Calculated properties

zinc-blende ZnS in F-43m, vacancy of S, net spin 0 μB at charge +2 and 1 μB at charge +1 / r²SCAN (remark: one charge is never the lowest (negative U); such values missed their lab check) / emission FWHM at 0 K for hole capture in charge state +1: 0.29 eV
the reaction SiCl2OCH3* → CH3O* + SiCl2* on Si-terminated ZrSi2(021) (axes c < a < b) / harmonic transition-state theory on RPBE//rev-vdW-DF2 / log10 of the forward rate coefficient in s⁻¹ at 200 °C: -1.1 / log10 of the forward rate coefficient in s⁻¹ at 300 °C: 1.3 / log10 of the forward rate coefficient in s⁻¹ at 400 °C: 3.0 / log10 of the reverse rate constant in s⁻¹ at 300 °C, per site at unit coverages: -1.4
4H-SiC, (B$_\text{Si}$–Mg$_\text{Si}$) defect complex, 4H polytype, charge 0, spin 3/2, on the quasi-cubic site of Si and the quasi-cubic site of Si, about C1 symmetry, nucleus: Si with 4 C at 1.85 to 1.88 Å, 5.08 Å from the atom with the most spin / DD-PBE0 on HSE06 geometries (remark: the ground state is unsure; the isotropic part lacks core polarization) / ²⁹Si isotropic hf coupling (A$_{xx}$ + A$_{yy}$ + A$_{zz}$)/3: 8.90 MHz / A$_{dip}$(²⁹Si) (A∥ = A$_{iso}$ + 2A_dip): -0.39 MHz
TMS-capped α-cristobalite SiO$_{2}$(101) (2.4 OTMS/nm², 2.4 OH/nm²), etch step (*O)Si(CH3)3 + HF(g) + HF(g) → (*O)SiF(CH3)2 + CH4(g) + HF(g) (HF replacing CH3, with a second HF as the proton's relay), 1.63 nm² cell / transition-state theory on RPBE//r2SCAN+rVV10 (remark: r2SCAN+rVV10 missed its lab check on barriers; a higher saddle may lie on the way) / log10 k (k in s⁻¹) at 25 °C, starting from the adsorbed state: -17.7 / log10 k (k in s⁻¹) at 250 °C, starting from the adsorbed state: -4.7 / log10 k (k in s⁻¹) at 600 °C, starting from the adsorbed state: 2.3
polar o-HfO$_{2}$ co-doped on the cation sublattice with Y (3.12%) and V (3.12%), stress-free, one quasi-random Hf30YVO64 cell, uniform polarization reversal through the tetragonal structure / GGA-PBEsol (remark: the same calculation in r2SCAN+rVV10 missed its lab check; the tetragonal structure is distorted; real films switch at far lower fields) / intrinsic E$_{c}$ from the steepest slope of the path (forward): 17.8 MV/cm / intrinsic coercive field for backward switching, from the steepest slope of the energy path: 14.2 MV/cm
gaseous StBu, name: tert-butanethiyl radical / G0W0@ωB97X-D3(BJ)//ωB97X-D3(BJ) (remark: not checked against measurements) / IE of occupied level 13, numbered from the top with degenerate levels merged: 22.1 eV / IE of occupied level 14, numbered from the top with degenerate levels merged: 22.6 eV / IE of occupied level 15, numbered from the top with degenerate levels merged: 22.7 eV / IE of occupied level 16, numbered from the top with degenerate levels merged: 26.2 eV
wurtzite GaN in P6$_{3}$mc, No. 186, (Be$_\text{Ga}$–V$_\text{Ga}$) defect complex, net spin 3 μB at charge -1 and 2 μB at charge -2, in a metastable form at charge -2 / r²SCAN (remark: the spin is unsure; from an extrapolated curve; such barriers missed their lab check, and real ones can be far lower) / E$_{b}$,n (classical, CC diagram, q = -1 before capture): 0.50 eV / classical hole capture barrier at charge -2 from the configuration coordinate diagram: 0.64 eV
w-AlN, (Be$_\text{Al}$–V$_\text{Al}$) defect complex, charge -1, spin 3/2, about Cs symmetry, nucleus: Al with 4 N at 1.87 to 1.89 Å, 5.02 Å from the atom with the most spin / r2SCAN on HSE06 geometries (remark: a state with opposed spins is lower; the ground state is unsure; the sign means little, as η is near 1) / ²⁷Al C$_{Q}$: -2.81 MHz
N_O near the interface of the SiO$_{2}$-capped polar faces of Al$_{0.25}$Ga$_{0.75}$N, 1.3 Å into the amorphous SiO2 from interface 1, the metal face, (0001), of Al0.25Ga0.75N against SiO2, at a site bonded to 1 Ga + 2 Si / r²SCAN (remark: one site in one model; the same calculation in HSE06 missed its lab check) / E$_{t}$ − E$_{v}$ (0/-1), Al$_{0.25}$Ga$_{0.75}$N: 1.16 eV
ordered Hf$_{0.5}$Zr$_{0.5}$O$_{2}$ in Pc, No. 7, (Y$_\text{Hf}$–Y$_\text{Zr}$) defect complex, polar orthorhombic phase, Hf and Zr in alternate (001) planes, charge 0, atom: Y with 7 O at 2.17 to 2.38 Å, part of the defect / r2SCAN ΔSCF (remark: such values missed their lab check, which had only other elements) / Y 3d BE shift referenced to the yttrium-on-hafnium defect with charge -1: 0.18 eV / initial-state contribution to the Y 3d core-level shift relative to substitutional Y on the Hf site in charge state -1: 0.17 eV / core-hole screening contribution to the Y 3d binding-energy shift with respect to substitutional Y_Hf with charge -1: 0.01 eV
initially bare anatase TiO2(001), after replacing 7.0 O per nm² by 2 Br each, 1.28 nm² cell / r2SCAN+rVV10 (remark: a rebuilt layer, which a real surface needn't reach; from a provisional projection; the starting surface has a lower form) / pre-modification mean ICOHP of the back bonds to O that survive, at surface Ti that becomes bonded to 1 added Br: -4.45 eV / bond-averaged ICOHP for intact back bonds from surface Ti with 1 added Br to neighboring O, after modification: -4.76 eV
5-atom Sb cluster adsorbed on H-passivated Si(100)-2×1, one H bonded to every dimer atom, lowest form found, unreacted with the surface / r2SCAN+rVV10 (remark: this method missed its lab check; rests on an intact structure that is metastable against reacting with the surface) / energy gain per atom on clustering of isolated adatoms (positive if clustering is favourable): 2.01 eV / dissociation energy for loss of one atom as an isolated adatom: 1.50 eV / ΔE of fission into supported clusters of size 3 and 2: 2.47 eV
interstitial Ir atom in a-SiOₓ (x = 1.5), charge 0, mean over cells / r²SCAN (remark: not checked against measurements; the glass is a bond-switching model; may be too low, as a lower state was found) / energy barrier to migrate 10 Å from the most stable site: 3.49 eV
β-Si3N4(0001) with 6.0 NH2 and 6.0 NH per nm², after 6.0 exchanges per nm² of NH2 for Cl, one impact of a neutral 50 eV Ar atom, incident along the normal, aimed at a point 0.1 Å from the highest Si atom, on a line that passes 1.00 Å from Cl 1.7 Å above the top and 0.10 Å from Si 0.1 Å below the top, slab at 0 K / r2SCAN molecular dynamics (remark: not checked against measurements; an atom too slow to escape was removed all the same; one trajectory, not a mean) / number of bonds of the slab remaining broken among retained atoms, after relaxation: 0.00
c-BAs, C hopping between interstitial positions, path: the lowest for long-range travel, charge -2 / HSE (remark: an unconfirmed saddle; not checked against measurements) / activation energy for migration: 1.61 eV / ΔV$_{m}$ (> 0 if the migration barrier rises under compression): 0.0 Å3 / biaxial strain sensitivity of the activation energy for migration, (001) plane, tension positive, signed minimum over orientations: -58 meV/% / rate of change of the diffusion barrier with equibiaxial tensile strain in the (001) plane, highest value over orientations: 115 meV/% / lowest (signed) strain coefficient of the migration energy among orientations, under uniaxial tension along [110]: -61 meV/% / largest (most positive) strain coefficient of the migration energy among orientations, under uniaxial tension along [110]: 126 meV/%
bare Ir(111), band of the C-H stretch of CH3 bonded to N (the 3rd highest in wavenumber of 3 such; one mode per cell) at the reacting site before the step NMe2* + H* → HNMe2 (earlier: HNMe2 dissociates at a bond to H), 1.0 nm² cell / r2SCAN+rVV10 / average bond length for the stretching mode: 1.106 angstrom / longitudinal Cartesian force constant between the bonded atoms: 25.3 eV/Å²